At the r2SCAN+rVV10 level, Ti$_{6}$N$_{7}$ (space group P$\bar{3}$m1, #164) shows a density of 5.21 g/cm³, an energy above competing phases of 124 meV/atom, a cohesive energy of 6.64 eV/atom and a states at Fermi level of 0.37 per eV per atom.

At the DFT (r2SCAN) level, α-SnO (space group P4/nmm) shows a density of 6.25 g/cm³ and a cohesive energy of 4.41 eV/atom. As measured, it has a density of 6.45 g/cm³ (tP4) and a cohesive energy of 4.3 eV per atom (heat of atomization of crystalline solid).

At the DFT (r2SCAN) level, HgZn$_{2}$Ge$_{3}$I$_{12}$ (space group Pm, #6) shows a density of 4.83 g/cm³, an energy above competing phases of 22 meV/atom and a cohesive energy of 2.09 eV/atom.

According to r2SCAN+U, USbO$_{5}$ (space group C2/c, #15) has a density of 7.48 g/cm³ and an energy above competing phases of -65 meV/atom.

According to DFT (r2SCAN), SrZn$_{2}$As$_{2}$ (space group P$\bar{3}$m1, #164) has a density of 5.47 g/cm³, an energy above competing phases of -91 meV/atom and a cohesive energy of 2.91 eV/atom.

At the DFT (r2SCAN) level, MgZn$_{2}$O$_{3}$ (space group P6$_{3}$mc, #186) shows a density of 4.76 g/cm³, an energy above competing phases of 36 meV/atom and a cohesive energy of 4.24 eV/atom.

At the r2SCAN+rVV10 level, Bi$_{2}$Se$_{3}$ (space group P2$_{1}$/m, #11) shows a density of 7.12 g/cm³, an energy above competing phases of 13 meV/atom and a cohesive energy of 3.07 eV/atom. When Bi2Se3 (R-3m) is measured, the density is 7.51 g/cm³ (298 K) and the cohesive energy is 2.62 eV per atom (heats of formation).

According to DFT (r2SCAN), KMn$_{5}$Ge$_{3}$ (space group P4/nmm, #129) has a density of 5.19 g/cm³, an energy above competing phases of 82 meV/atom, a cohesive energy of 3.29 eV/atom and a states at Fermi level of 0.41 per eV per atom.

According to r2SCAN+U, Tl4Ca8MnTa10NbO39 (space group P1) has a density of 6.91 g/cm³ and an energy above competing phases of 37 meV/atom.

At the DFT (r2SCAN) level, Sm$_{3}$Si$_{6}$N$_{11}$ (space group P4bm, #100) shows a density of 5.29 g/cm³ and an energy above competing phases of -51 meV/atom.

At the DFT (r2SCAN) level, Sm$_{2}$RhSi (space group Amm2, #38) shows a density of 7.79 g/cm³, an energy above competing phases of 21 meV/atom and a states at Fermi level of 0.57 per eV per atom.

At the vdW-DF-cx level, Sr$_{4}$AsI$_{5}$ (space group P2/m, #10) shows a density of 4.33 g/cm³ and an energy above competing phases of 47 meV/atom.

At the DFT (r2SCAN) level, Rb$_{3}$Ti$_{8}$O$_{8}$N$_{4}$ (space group R32, #155) shows a density of 4.79 g/cm³, an energy above competing phases of 42 meV/atom, a cohesive energy of 6.03 eV/atom and a states at Fermi level of 0.30 per eV per atom.

According to DFT (r2SCAN), Cu3SCl2 (space group Imm2) has a density of 4.31 g/cm³, an energy above competing phases of 15 meV/atom, a cohesive energy of 3.37 eV/atom and a states at Fermi level of 0.59 per eV per atom.

At the DFT (r2SCAN) level, Sc4VC4Br (space group R-3m) shows a density of 4.43 g/cm³, an energy above competing phases of 122 meV/atom, a cohesive energy of 6.03 eV/atom and a states at Fermi level of 0.17 per eV per atom.

At the DFT (r2SCAN) level, Th$_{3}$Te (space group Cmcm, #63) shows a density of 10.94 g/cm³, an energy above competing phases of 132 meV/atom, a cohesive energy of 5.51 eV/atom and a states at Fermi level of 0.90 per eV per atom.

At the DFT (r2SCAN) level, ZrTaCuGeSi$_{2}$Se (space group P4/nmm, #129) shows a density of 7.91 g/cm³, a cohesive energy of 5.42 eV/atom and a states at Fermi level of 0.168 per eV per atom.

At the SCAN level, Sr$_{3}$LaAlNb$_{4}$SiO$_{14}$ (space group P2$_{1}$, #4) shows a density of 5.46 g/cm³.

According to DFT (r2SCAN), KSr$_{5}$Ni$_{8}$Zn$_{4}$Ge$_{7}$As$_{5}$ (space group P4mm, #99) has a density of 5.94 g/cm³, an energy above competing phases of 92 meV/atom, a cohesive energy of 3.69 eV/atom and a states at Fermi level of 0.49 per eV per atom.

According to r2SCAN+rVV10, CsNaO (space group R$\bar{3}$m, #166) has a density of 4.24 g/cm³, an energy above competing phases of 15 meV/atom and a cohesive energy of 2.86 eV/atom.

According to r2SCAN+rVV10, Cs2PdSb2 (space group Cmcm) has a density of 5.31 g/cm³, an energy above competing phases of -40 meV/atom and a cohesive energy of 2.93 eV/atom.

According to DFT (r2SCAN), AuVO4 (space group C2/c) has a density of 6.93 g/cm³, an energy above competing phases of 8 meV/atom and a cohesive energy of 4.74 eV/atom.

At the r2SCAN+rVV10 level, Bi3O2Se3 (space group I4/mmm) shows a density of 8.24 g/cm³, an energy above competing phases of 39 meV/atom and a cohesive energy of 3.48 eV/atom.

At the DFT (r2SCAN) level, Lu$_{5}$Se$_{6}$S$_{2}$ (space group P4$_{3}$32, #212) shows a density of 6.67 g/cm³, an energy above competing phases of 88 meV/atom, a cohesive energy of 5.27 eV/atom and a states at Fermi level of 0.43 per eV per atom.